Simulation summary

1. MoSi2 in I4/mmm, (213) surface, axes: 3.2 × 3.2 × 7.9 Å: r2SCAN+rVV10//rev-vdW-DF2 (remark: not checked against measurements) workfunction 4.26 eV [experimental value: MoSi2 (I4/mmm): work function 4.5 eV]
2. AuGaHf in P-6m2, #187, geometry optimized at the r²SCAN level: HSE06 + Boltzmann transport with a constant relaxation time (remark: the same calculation in r2SCAN missed its lab check on Hall coefficients for a constant mean free path; the mean Hall coefficient's sign depends on the scattering that is assumed) 295 K ordinary Hall coeff. (low field, B along a, − for electrons, + for holes) 21.7 ×10⁻¹⁰ m³/C, low-field ordinary Hall coefficient RH at 295 K for B ∥ c 49.0 ×10⁻¹⁰ m³/C, 295 K ordinary Hall coeff. (low field, avg. over directions, − for electrons, + for holes) 30.8 ×10⁻¹⁰ m³/C
3. a shorted capacitor of wurtzite Al0.67Sc0.33N (0001) between Pt(111) electrodes, 8 cation planes thick, ordered alloy with zigzag chains of the rarer cation, at -1% biaxial strain, fcc Pt strained to fit the film, abrupt single-domain model: spin-polarized r2SCAN+rVV10 on geometries relaxed without spin (remark: the same calculation in HSE06 missed its lab check) Φn (P pointing away from the interface) 2.00 eV, Φn (P pointing toward the interface) 2.35 eV, hole injection barrier at the electrode from which the polarization points away 1.47 eV, depth of the valence-band maximum below the electrode Fermi level (P toward the interface) 1.11 eV
4. HfZrO4 in Pc, C on O's site next to C on O's site, polar orthorhombic phase, Hf and Zr in alternate (001) planes, charge 0, on the O site with 2 Hf at 2.12 to 2.24 Å and 2 Zr at 2.15 to 2.26 Å and the O site with 2 Hf at 2.13 to 2.25 Å and 2 Zr at 2.13 to 2.26 Å: DFT-r2SCAN (remark: such values missed their lab check, which had only other elements) initial-state shift in Hf 4f core-electron binding energy (ΔCEBE) from its perfect-crystal value, for a single atom 5.2 Å from the defect center -0.14 eV, initial-state shift in Zr 3d core-electron binding energy (ΔCEBE) from its perfect-crystal value, for a single atom 5.4 Å from the defect center 0.14 eV
5. reaction Ir(acac)(CO)2* → Ir(CH3C(O)CC(CH3)O)(CO)2* + H* on Ir(111) precovered with 1.2 acac per nm², 1.61 nm² cell, acac: acetylacetonate: harmonic transition-state theory on RPBE//rev-vdW-DF2 (remark: may be too fast, as any rise to the separated fragments isn't counted) log10 of the forward rate constant in s⁻¹ at 200 °C 1.2, log10 of the forward rate constant in s⁻¹ at 300 °C 3.1, log10 of the forward rate constant in s⁻¹ at 400 °C 4.5, decadic logarithm of the reactive sticking coefficient at 300 °C in the absence of blocking by the layer -13.3
6. gaseous TaH, name: tantalum monohydride: PBE0-D3(BJ)//ωB97X-D3(BJ) (remark: not checked against measurements; includes a large, rough spin-orbit shift; a ground state's spin is unsure) first vertical ionization energy 7.09 eV, adiabatic ionisation energy 7.09 eV
7. non-crystalline Al2O3 carrying 7.2 OH per nm² of surface, surface Al atom (bonded to 4 O, and to F of the adsorbate; 2.4 Å below the adsorbate-free surface's top heavy atom) beside intact adsorbed MoF6, surface concentration Γ = 0.90 nm⁻²: r2SCAN ΔSCF on r2SCAN+rVV10 geometries (remark: its lab check passed, but had no case like this; one small patch, and a learned potential made the glass; the surface is metastable, as it has a lower form; includes a rearrangement of the slab; at best metastable, as a reacted form is lower; a bond of the surface opens) binding energy offset of the aluminum 2p3/2 photoemission peak from the substrate's own peak 1.00 eV, initial-state Al 2p3/2 chemical shift referenced to the substrate signal 0.85 eV, final-state (screening) contribution to the Al 2p3/2 binding energy shift from the substrate line 0.15 eV
8. gaseous AsH2⁺, singlet, cation of: arsenic dihydride: ωB97X-D3(BJ) zero-point energy 0.347 eV
9. an adlayer of atomic Si on Si-terminated HfSi(210) (axes b < c < a), 1.07 nm² cell: r2SCAN+rVV10//rev-vdW-DF2 (remark: not checked against measurements) E_f per adsorbate at 0.9 nm⁻² (average, referenced to SiH4(g) and H2(g)) 0.00 eV, E_f per adsorbate at 15.0 nm⁻² (average, referenced to SiH4(g) and H2(g)) -0.23 eV, E_f per adsorbate at 16.8 nm⁻² (average, referenced to SiH4(g) and H2(g)) -0.09 eV, E_f per adsorbate at 18.7 nm⁻² (average, referenced to SiH4(g) and H2(g)) 0.05 eV
10. gas-phase dissociative electron attachment e⁻ + PGMEA → CH3CHOC(O)CH3 + CH2OMe⁻ (rearranged), parent molecule: 1-methoxy-2-propyl acetate: r2SCAN-D4//ωB97X-D3(BJ) (remark: not checked against measurements) thermochemical threshold at 0 K 1.46 eV
11. amorphous In-Ga-Zn-O (In:Ga:Zn = 10:1:1), O atom (neighbours In at 2.09 Å (which has 5 O), In at 2.15 Å (5 O), In at 2.31 Å (5 O), In at 2.51 Å (5 O); 2.47 Å from the defect) at an O vacancy (charge +2; the missing O was bonded to 4 In; nearest metals In at 2.2 Å, In at 2.5 Å, In at 2.6 Å, In at 2.6 Å and In at 3.7 Å), 1 eV broadening applied, energy calibrant: measured ZnO peak: r2SCAN with a full core hole (remark: such values missed their lab check; a learned potential made the glass) leading-edge position of the O K-edge XAS at σ_abs = 0.25 Mb 531.24 eV, E_centroid (O K-edge XAS, 528–548 eV) 538.07 eV, X-ray absorption peak energy Ep (O K edge, 1st of 4 peaks) 533.1 eV, O K-edge XAS peak position (peak 2 of 4) 535.6 eV, position of the 3rd of 4 oxygen K-edge X-ray absorption peaks 537.3 eV, E_peak (O K-edge XAS, peak 4 of 4) 545.5 eV
12. gas-phase reaction AlH2(Me-amd) → AlH(CH3NC(CH2)NCH3) + H2, Me-amd: N,N'-dimethylacetamidinate: optB88-vdW//PBE0-D3(BJ) (remark: the same calculation in ωB97M-V missed its lab check) molar enthalpy of reaction at 298 K 143.7 kJ mol⁻¹
13. wurtzite ZnO with 8.33% Cd on the cation sublattice, relaxed lattice parameters and positions (zero stress), one Zn44Cd4O48 SQS, no configurational averaging: r2SCAN+rVV10 mean qB(Zn) 1.29 e, mean qB(Cd) 1.21 e, mean qB(O) -1.28 e
14. an isolated pair of neutral Pd and Ta atoms, lowest electronic state found, head-on collision, by centre-of-mass energy: scalar-relativistic Hartree-Fock (remark: not checked against measurements) closest-approach distance at 300 eV 0.950 angstrom, closest-approach distance at 1000 eV 0.721 angstrom, closest-approach distance at 3000 eV 0.532 angstrom
15. clean Cu2O(111), ordered monolayer of the amine C10H6F17N (R-NH2 → RNH2*, R = 1H,1H,2H,2H-perfluorodecyl), grafting density 2.15 molecules/nm², 2 per simulation cell: r2SCAN+rVV10 on rev-vdW-DF2 geometries (remark: not checked against measurements; a non-stoichiometric surface may be more stable; includes a rearrangement of the surface) monolayer formation energy per molecule from the uncoated substrate and the vapor (negative values favorable) -2.57 eV
16. α-cristobalite SiO2(101) with 4.9 single silanols per nm², surface O atom (bonded to H and Si, and to Hf of the adsorbate; level with the adsorbate-free surface's top heavy atom) beside the adsorbed product of the step Hf-O-H* + SiMe3(NMe2) → Hf-O-SiMe3* + HNMe2 (earlier: HfCl4 binds at O-H and loses Cl as HCl, then H2O replaces the grafted group's Cl with OH, releasing HCl (three times)), coverage 0.61 per nm²: r2SCAN ΔSCF on r2SCAN+rVV10 geometries (remark: its lab check passed, but had no case like this; the product may have lower forms) O 1s XPS binding energy referred to the vacuum level of the surface before adsorption and calibrated to a single measured peak 539.59 eV, binding energy offset of the oxygen 1s photoemission peak from the substrate's own peak 1.62 eV, initial-state O 1s chemical shift referenced to the substrate signal 1.31 eV, final-state (screening) contribution to the O 1s binding energy shift from the substrate line 0.31 eV